With GGA-PBE, we obtain for orthorhombic PtSn4 (space group Ccce) a density of states within about 0.4 eV of the Fermi level of 0.381 states/eV per atom.

Calculations on rhombohedral Ta3C2N (space group R32) with r2SCAN meta-GGA yield a density of states within about 0.4 eV of the Fermi level of 0.600 states/eV per atom, a highest zone-centre vibration of the computed cell of 597.9 cm⁻¹ and an energy of mixing from TaN and TaC in the P-6m2 structure of -19.06 meV/atom.

With GGA-PBEsol, we obtain for silicon on the phosphorus site (Si_P) in trigonal Ga2Al2N3P (space group P3m1) (1 of 4 replaced) a density of states within about 0.4 eV of the Fermi level of 0.094 states/eV per atom.

Calculations on Cu substituting for Ni in half-Heusler NiMnSb (space group F-43m) (25% Cu) with r2SCAN meta-GGA yield a density of states within about 0.4 eV of the Fermi level of 0.214 states/eV per atom, a net spin moment of the cell of 17.05 μB and a largest spin moment on one atom of 4.003 μB.

With revPBE, we obtain for a neutral Pb vacancy in Pb2TiTaO6 (space group P4/mmm) (30-atom cell) a density of states within about 0.4 eV of the Fermi level of 0.150 states/eV per atom.

With r2SCAN meta-GGA, we obtain for Hg substituting for Al (site 3 of 3) in D023 ZrAl3 (space group I4/mmm) (8.33% Hg) a density of states within about 0.4 eV of the Fermi level of 0.279 states/eV per atom.

Calculations on a neutral oxygen interstitial (O_i) in tetragonal Hf3CN2 (space group I4/mmm) (supercell of 30 atoms) with GGA-PBE yield a density of states within about 0.4 eV of the Fermi level of 0.213 states/eV per atom.

Calculations on tetragonal Cu2TlTe2 (space group I4/mmm) with GGA-PBEsol yield a density of states within about 0.4 eV of the Fermi level of 0.345 states/eV per atom.

Calculations on bromine on the selenium site (Br_Se) in tetragonal Ni2TlSe2 (space group I4/mmm) (1 of 10 replaced) with GGA-PBE yield a density of states within about 0.4 eV of the Fermi level of 0.720 states/eV per atom.

Calculations on hexagonal Ti2PBr (space group P-6m2) (+2% biaxial strain in the (0001) plane, indexed on the ordered cell) with AM05 yield a density of states within about 0.4 eV of the Fermi level of 0.891 states/eV per atom.

Calculations on tetragonal Al2Pd3 (space group I4/mmm) with GGA-PBE yield a density of states within about 0.4 eV of the Fermi level of 0.349 states/eV per atom.

Calculations on monoclinic Fe9CoPt2 (space group P2/m) with GGA-PBEsol yield a density of states within about 0.4 eV of the Fermi level of 0.824 states/eV per atom, a spin polarisation near the Fermi level of -39.29 % and a largest spin moment on one atom of 2.745 μB.